According to r²SCAN, a neutral tungsten vacancy in Ni2Pt2W (space group C2/m) (30-atom cell) has an average nearest-neighbor outward relaxation at the defect site of 0.008 Å and a greatest distance moved by any host atom of 0.098 Å.